Calculated properties

crystal & case & theory & remark & result \\
\hline
clean Si(100)-p(2×2) surface with asymmetric dimers & surface Si atom (bonded to 3 Si, and to F of the adsorbate; 0.3 Å below the adsorbate-free surface's top heavy atom; one of 3 alike) beside reacted SF4 (split into FS (on Si) and 3 × F (on Si)), θ = 0.85 nm⁻² & HSE06 ΔSCF on r2SCAN+rVV10 geometries & its lab check passed, but had no case like this; other products may be lower & Si 2p3/2 binding energy (referenced to the vacuum level of the adsorbate-free surface, calibrated to one measured line) 105.32 eV; Si 2p3/2 BE shift from the substrate signal 1.03 eV \\
clean (010) face of orthorhombic NiSi (Pnma, shortest axis b) & surface Si atom (bonded to 4 Ni and Si, and to C of the adsorbate; 0.1 Å above the adsorbate-free surface's top heavy atom) beside reacted acetic acid (split into C2H3O (on Ni and Si) and OH (on Si)), θ = 0.89 nm⁻² & PBEsol ΔSCF on r2SCAN+rVV10 geometries & its lab check passed, but had no case like this; the thin slab distorts; the surface is metastable, as it has a lower form; other products may be lower & Si 2p3/2 core-level binding energy relative to E$_{F}$ (calibrated against one experimental peak) 99.19 eV; Si 2p3/2 BE shift from the substrate signal -0.58 eV \\
clean TiN(100) slab & Si atom (in Cl2HSi; bonded to H and 2 Cl, and to Ti of the surface) of reacted SiHCl3 (split into Cl2HSi (on Ti) and Cl (on Ti)), θ = 0.86 nm⁻² & PBEsol ΔSCF on r2SCAN+rVV10 geometries & its lab check passed, but had no case like this; other products may be lower & Si 2p3/2 core-level binding energy relative to E$_{F}$ (calibrated against one experimental peak) 101.14 eV \\
amorphous Si3N4 with 4.3 F and 4.3 NH per nm² & surface Si atom (bonded to F and 2 N, and to O of the adsorbate; 0.7 Å below the adsorbate-free surface's top heavy atom) beside reacted H2O (split into OH (on Si) and H (on N)), θ = 0.86 nm⁻² & PBEsol ΔSCF on r2SCAN+rVV10 geometries & its lab check passed, but had no case like this; one small patch, and a learned potential made the glass; the surface is metastable, as it has a lower form; other products may be lower & Si 2p3/2 binding energy (referenced to the vacuum level of the adsorbate-free surface, calibrated to one measured line) 108.03 eV; Si 2p3/2 BE shift from the substrate signal 1.17 eV \\
α-cristobalite SiO$_{2}$(101) surface with 4.9 single silanol groups per nm² & Si atom (in Cl5Si2; bonded to 2 Cl and Si, and to O of the surface) of the adsorbed product of the step O-H* + Si2Cl6 → O-Si(SiCl3)Cl2* + HCl (SiCl3 = trichlorosilyl), θ = 0.61 nm⁻² & HSE06 ΔSCF on r2SCAN+rVV10 geometries & its lab check passed, but had no case like this; the product may have lower forms & Si 2p3/2 binding energy (referenced to the vacuum level of the adsorbate-free surface, calibrated to one measured line) 108.77 eV; Si 2p3/2 BE shift from the substrate signal 0.08 eV \\
clean C54 TiSi$_{2}$(001) surface & surface Si atom (bonded to 4 Ti and Si, and to Ga of the adsorbate; level with the adsorbate-free surface's top heavy atom) beside intact adsorbed GaEt3, θ = 0.64 nm⁻² & r2SCAN ΔSCF on r2SCAN+rVV10 geometries & its lab check passed, but had no case like this; the thin slab distorts; the surface is metastable, as it has a lower form; at best metastable, as a reacted form is lower & Si 2p3/2 core-level binding energy relative to E$_{F}$ (calibrated against one experimental peak) 99.05 eV; Si 2p3/2 BE shift from the substrate signal 0.08 eV; Si 2p3/2 BE shift from the substrate line (initial-state part only) 0.21 eV; final-state component of the Si 2p3/2 CLS (referenced to the substrate line) -0.13 eV \\
clean monoclinic ZrO$_{2}$($\bar{1}$11) slab & Si atom (bonded to 2 N and 2 C) of intact adsorbed SiMe2(NMe2)2, θ = 0.75 nm⁻² & PBEsol ΔSCF on r2SCAN+rVV10 geometries & its lab check passed, but had no case like this & Si 2p3/2 binding energy (referenced to the vacuum level of the adsorbate-free surface, calibrated to one measured line) 106.70 eV \\
CoSi$_{2}$(111) (bare, Si-Co-Si termination) & surface Si atom (bonded to 3 Co, and to N of the adsorbate; 0.2 Å above the adsorbate-free surface's top heavy atom) beside intact adsorbed Ta(NMe2)5, θ = 0.91 nm⁻² & RPBE ΔSCF on r2SCAN+rVV10 geometries & its lab check passed, but had no case like this; at best metastable, as a reacted form is lower & Si 2p3/2 core-level binding energy relative to E$_{F}$ (calibrated against one experimental peak) 99.41 eV; Si 2p3/2 BE shift from the substrate signal -0.08 eV \\